DFT results

hybrid DFT (HSE06) run on N_O in amorphous In-Ga-Zn-O (In:Ga:Zn = 3:1:2), at an O site originally bonded to Zn at 1.93 Å, In at 2.17 Å, Zn at 2.22 Å, In at 2.26 Å, Fermi level at the conduction band minimum, against ½N2 and ½O2 (remark: a learned potential made the glass; not checked against measurements, and a related check on crystals missed; one site in one model) finished: E_form, charge state +1 = 5.28 eV, E_form, charge state -1 = 4.41 eV
optB88-vdW//rev-vdW-DF2 run on Al(CH3CH(CH2)CH3)Cp adsorbed on Al/Co-terminated CoAl(110) (remark: the same calculation in rev-vdW-DF2 missed its lab check; the program warned about an electronic state) finished: formation energy relative to Al(s), CH4(g) and H2(g) = 5.39 eV
r2SCAN+rVV10 run on amorphous SiO2 with a methylated surface, used as a model of SiOCH, having 2.8 Si-CH3 and 1.4 OH per square nanometer, inhibitor layer of isopropanol (bound by iPrOH + OH* → C3H7O* + H2O), 1.45 nm² cell (remark: this method missed its lab check on layers' densities and losses; another form might fill its gaps; one patch of a glass that a learned potential made; the slab may have a lower form; this layer may not form) finished: stepwise reaction energy per added molecule for a coverage increase from 0 to 0.7 molecules/nm² = -0.27 eV, stepwise reaction energy per added molecule for a coverage increase from 0.7 to 1.4 molecules/nm² = 0.99 eV
RPBE on rescaled rev-vdW-DF2 geometries run on Ru(0001) with one top-layer Ru atom replaced by Pt (remark: the same calculation in rev-vdW-DF2 missed its lab check on pure metals) finished: substitution energy of Pt for Ru relative to bulk Pt and bulk Ru = -0.66 eV, E_seg (vs. equivalent site 4.2 Å deep, negative when this site is preferred) = -0.60 eV
ωB97M-V/C-PCM//B3LYP-D4 run on aqueous-phase rupture of the Si–O linkage in Si(OH)F2-OSi(OH)3, a cluster mimicking SiO2, by HF2⁻ in the presence of NH4⁺, 3 further explicit waters, etchant at 1 mol/L, its parts already together, associative path (remark: this method missed its lab check) finished: Gibbs free energy barrier at 25 °C (largest rise from the reactants or any preceding minimum) = 33.9 kJ/mol, per-bond log10 TST rate (rate in s⁻¹) for 1 M preassociated etchant at T = 25 °C = 6.9
r2SCAN ΔSCF on r2SCAN+rVV10 geometries run on clean C54-TiSi2(001), N atom (bonded to 2 C, and to Si and Ti of the surface) of intact adsorbed pyridine, coverage 0.64 per nm² (remark: its lab check passed, but had no case like this; the thin slab distorts; the surface is metastable, as it has a lower form) finished: N 1s binding energy (referenced to the Fermi level, calibrated to one measured line) = 398.82 eV
r2SCAN+rVV10 run on freestanding HfO2 membrane with (110) faces and 8 cation layers, derived from the monoclinic P21/c polymorph, with 1 × (3 O replaced by 2 N) on each face per 38 Å² cell (remark: not checked against measurements; the k-mesh can miss a band edge) finished: ionisation energy (mean of both faces) = 5.59 eV, mean electron affinity of the two faces = 1.84 eV, computed electronic band gap (counting any surface states) = 3.8 eV
ωB97M-V//ωB97X-D3(BJ) run on gaseous CuF, name: copper monofluoride finished: positive-ion energy change on relaxing from the neutral's geometry = -0.11 eV, energy of the relaxed anion relative to the anion at the neutral geometry = -0.03 eV
HSE06 on r2SCAN geometries run on amorphous In-Zn oxide (In:Zn = 5:1), In atom (bonded to 5 O; 2.85 Å from the defect) at interstitial H (charge +1; as a hydroxyl; nearest metals In at 2.5 Å, In at 2.7 Å, In at 2.8 Å, In at 2.8 Å and In at 2.9 Å) (remark: such values missed their lab check, which had only other elements; a learned potential made the glass) finished: ¹¹⁵In C_Q = 270 MHz
scalar-relativistic MP2 run on isolated neutral Zr–Ru diatomic system, lowest electronic state found, relative to the separate atoms (remark: not checked against measurements; less sure, as one determinant describes the pair poorly; far from CCSD(T), as second order isn't enough) finished: two-body interaction energy at 1.4 Å separation = 14.09 eV, two-body interaction energy at 1.5 Å separation = 3.592 eV, two-body interaction energy at 1.6 Å separation = -2.746 eV
PBEsol on r2SCAN+rVV10 geometries run on GdScO3 crystallized in a perovskite lattice, stress-free, space group Pnma, pseudocubic axes a ≤ b ≤ c (remark: not checked against measurements) finished: ⟨Z*aa⟩ of O = -2.48 e, average Born effective charge of O along the b axis = -2.71 e, mean O Born charge Z* parallel to the c axis = -2.71 e
ωB97M-V//ωB97X-D3(BJ) run on gas-phase dissociative electron attachment e⁻ + GeCl4(py) → GeCl3(py)⁻ (as loosely held pieces) + Cl, py: pyridine (remark: not checked against measurements) finished: thermodynamic threshold energy at 0 K = -0.31 eV
harmonic transition-state theory on rev-vdW-DF2 run on the reaction NO* → N* + O* on Rh(111) (remark: this method missed its lab check on barriers) finished: base-10 logarithm of the forward reaction rate constant in s⁻¹ at 200 °C = -2.9, base-10 logarithm of the forward reaction rate constant in s⁻¹ at 300 °C = -0.2, base-10 logarithm of the forward reaction rate constant in s⁻¹ at 400 °C = 1.8, common logarithm of the rate constant of the back reaction in s⁻¹ per site, at 300 °C and unit coverages = -8.3
ωB97M-V//ωB97X-D3(BJ) run on gas-phase DEA reaction OsO3F2 + e⁻ → OsO2F2⁻ + O (remark: not checked against measurements; far from the other functionals) finished: thermodynamic threshold energy at 0 K = 0.00 eV
r2SCAN + Boltzmann transport with a constant mean free path run on RuB2-type B2Os, r2SCAN structure, axes a < c < b (remark: this method missed its lab check; the mean Hall coefficient's sign depends on the scattering that is assumed; the bands' parts of the mean Hall coefficient nearly cancel, so unequal scattering could change even its sign) finished: 295 K ordinary Hall coeff. (low field, B along a, − for electrons, + for holes) = -0.501 ×10⁻¹⁰ m³/C, low-field Hall coefficient R0 for H ∥ b at T = 295 K = -3.07 ×10⁻¹⁰ m³/C, initial slope dρ_H/dB of the ordinary Hall resistivity at 295 K for B ∥ c (negative if electron-like) = 2.26 ×10⁻¹⁰ m³/C, directional mean of the ordinary Hall coefficient for ωcτ ≪ 1 at 295 K (RH < 0 for electrons) = -0.436 ×10⁻¹⁰ m³/C
DFT (PBEsol) run on Al adatom on Al/Ti-terminated L10 TiAl(110), ideal cut (remark: the same calculation in r2SCAN missed its lab check on pure metals' adatoms) finished: migration barrier parallel to [1-10] = 0.62 eV, E_f + Em, diffusion ∥ [1-10], stoichiometric, 300 °C = 1.69 eV, diffusion barrier Em perpendicular to [1-10] = 0.62 eV, Ea of diffusion ⊥ [1-10], formation energy included, stoichiometric crystal at 300 °C = 1.69 eV
DFT (PBEsol) run on asymmetric Σ3 (55-1)//(117) tilt boundary about [1-10] in BCC W (remark: the same calculation in r2SCAN missed its lab check) finished: grain boundary energy = 1.922 J m⁻²
r2SCAN+rVV10 run on single Mn atom on freestanding monolayer 1H-WSe2 with one W and three adjacent Se atoms removed from the upper face, where it lands from below finished: Bader charge of Mn = 0.79 e, Mn magnetic moment (Hirshfeld) = 3.63 μB, total spin magnetic moment = 3 μB, nearest-neighbour Mn–Se distance = 2.40 Å, nearest-neighbour Mn–W distance = 2.89 Å
DFT (r2SCAN) run on amorphous oxide with a metal composition of In:Ga:Zn = 2:1:1, O atom (bonded to 2 In and 1 Ga at 1.83 to 2.18 Å), defect-free, quenched sample 4 (remark: such values missed their lab check; a learned potential made the glass) finished: ¹⁷O C_Q = 3.94 MHz, ηQ = 0.78
rev-vdW-DF2 run on decomposition of surface-bound CH2C to surface-bound CHC and hydrogen adatom on Ir(211) (remark: this method missed its lab check) finished: Ea from the adsorbed reactant = 0.27 eV
r2SCAN+rVV10 run on a-Si3N4 with 4.3 NH2/nm² and 4.3 NH/nm², reaction BuNH2 → C4H10N* + H* (by N-H scission, opening one of the surface's Si-N bonds; BuNH2 = butylamine), 1.16 nm² cell (remark: its edge-sharing tetrahedra may be unusually reactive; one patch of a glass that a learned potential made; the slab has a lower form) finished: interatomic distance across the newly formed H–N bond in the relaxed product = 1.01 Å, interatomic distance across the newly formed N–Si bond in the relaxed product = 1.74 Å
DFT-LDA run on tetragonal (P42/nmc) HfO2 with Ce on 12.5% of the cation sites, clamped to the polar phase's (111) plane at 0% biaxial strain, in its own lowest orientation, one quasi-random Hf28Ce4O64 cell (remark: the same calculation in r2SCAN+rVV10 missed its lab check; the tetragonal cell is distorted, and is tetragonal only on average) finished: mean strain-clamped static permittivity, electronic plus ionic = 26.7, static permittivity normal to the film at fixed strain, with its fourfold axis at about 55° to the film's normal = 26.5, smallest principal static relative permittivity, strain-clamped = 24.0, intermediate principal static κ at fixed strain = 27.2, highest principal component of the static clamped-strain permittivity = 28.9
DD-PBE0 on HSE06 geometries run on diamond cubic Si (Fd-3m), Mn on Si's site, charge 0, spin 3/2, about C3v symmetry, nucleus: Si with 3 Si at 2.33 to 2.34 Å and 1 Mn at 2.42 Å, 2.42 Å from the atom with the most spin (remark: may be spin-contaminated) finished: net spin within the atom's Voronoi cell = 0.033 electrons
DFT-LDA run on Al0.67Sc0.33N:Si with compensating cation vacancies, layered hexagonal with the layers fixed flat, cation-site fractions 6.25% Si and 2.08% vacant, stress-free, one quasi-random Al28Sc16Si3N48 cell (remark: not checked against measurements) finished: energy relative to the wurtzite phase = 62.3 meV per formula unit
harmonic transition-state theory on rev-vdW-DF2 run on bromine transfer from adsorbed Ta(NH3)Br4 to the N-terminated ε-TaN(10-11) surface to form adsorbed Ta(NH3)Br3 (remark: this method missed its lab check on barriers) finished: base-10 logarithm of the forward reaction rate constant in s⁻¹ at 200 °C = 12.2, base-10 logarithm of the forward reaction rate constant in s⁻¹ at 300 °C = 12.2, base-10 logarithm of the forward reaction rate constant in s⁻¹ at 400 °C = 12.2, common logarithm of the rate constant of the back reaction in s⁻¹ per site, at 300 °C and unit coverages = 0.2
ωB97M-V/C-PCM//B3LYP-D4 run on the aqueous cleavage of the Hf-O bond of Hf(OH)2F-OHf(OH)3 (a cluster model of HfO2) by H2O2 (keeping its O-O bond), 3 further explicit waters, etchant at 1 mol/L, a path on which the metal first binds the new group (remark: this method missed its lab check; the metal has fewer neighbors than in many solids, so may react far more easily than its film; the metal may hold too few waters; ωB97M-V's barriers on metals are below measured ones; forms with a further bridge, which can be much lower, were left out) finished: Gibbs free energy barrier at 25 °C (largest rise from the reactants or any preceding minimum) = 71.2 kJ/mol, common logarithm of the transition-state theory (TST) rate per bond per second in 1 molar etchant at 25 °C = 0.3
PBE0-D3(BJ)//ωB97X-D3(BJ) run on the gas-phase dissociative electron attachment e⁻ + nPr → C2H5⁻ + CH2, parent molecule: propyl radical (remark: not checked against measurements) finished: thermodynamic threshold energy at 0 K = 4.53 eV
PBE0-D3(BJ)/SMD//B3LYP-D4 run on H2O2-induced Ge–Ge bond oxidation in a Ge(GeH3)3-GeH3 cluster modeling elemental Ge under aqueous conditions, 3 further explicit waters, etchant at 1 mol/L, one-step oxidation (remark: this method missed its lab check; B3LYP-D4 and ωB97M-V disagree, so the saddle may be misplaced; ωB97M-V's barriers for Ge and SiGe are far above those from measured etch rates) finished: Gibbs free energy barrier at 25 °C (largest rise from the reactants or any preceding minimum) = 154.1 kJ/mol, common logarithm of the transition-state theory (TST) rate per bond per second in 1 molar etchant at 25 °C = -14.2
rev-vdW-DF2 run on Cl2* → 2 Cl* on the Si-terminated (111) surface of NiSi2 (remark: this method missed its lab check; no saddle, as the path falls straight to the products; a reactant or product has no intact minimum) finished: apparent activation energy along the proposed path, relative to the reactant in the gas phase = -0.68 eV
CCSD(T)//ωB97X-D3(BJ) run on the gas-phase dissociative ionization e⁻ + SiF2BrI → SiF2Br⁺ + I + 2 e⁻ (remark: not checked against measurements) finished: thermodynamic threshold energy at 0 K = 11.57 eV
HISS run on Ga dangling bond (backed by three N) with added F near the interface of SiO2 on the polar faces of GaN, 0.6 Å into the GaN from interface 1, the Ga face, (0001), of GaN against SiO2 (remark: one site in one model; the site was built around H, so may be tight; a lower structure may be missing; not checked against measurements) finished: defect passivation energy with a reservoir of F2 molecules and a mid-gap Fermi level in GaN (negative for an exothermic reaction) = -3.44 eV, passivation reaction energy (negative if exothermic) from HF, releasing 1/2 H2 (Fermi level at mid-gap of GaN) = -0.40 eV
LC-ωPBE-D3(BJ)/SMD//B3LYP-D4 run on Si–N bond scission by aqueous HF/HCl in the SiN_x model cluster Si(NHSiH3)2(OH)-NHSiH3, 3 further explicit waters, etchant at 1 mol/L, its parts already together, associative path (remark: this method missed its lab check) finished: G(reactant complex) − G(separated reactants) at 25 °C = -1.4 kJ/mol, Gibbs free energy of the first transition state (Si-F bond formation and 2 H transfers) relative to the separated reactants at 25 °C = 30.9 kJ/mol, G_rel of the 1st intermediate (adduct, T = 25 °C, referenced to separated reactants) = -9.5 kJ/mol, relative Gibbs energy of the adduct INT2 (25 °C, separated reactants as zero) = -32.9 kJ/mol, G(TS3, Si-N breaking) − ΣG(isolated reactants) at 25 °C = -22.4 kJ/mol, ΔGPC relative to isolated reactants (T = 25 °C) = -58.9 kJ/mol